Simulation summary

Formula; Symmetry; Functional; Electron effective mass [m_0]
GeMgO3; C2/m; DFT-PBEsol; 0.31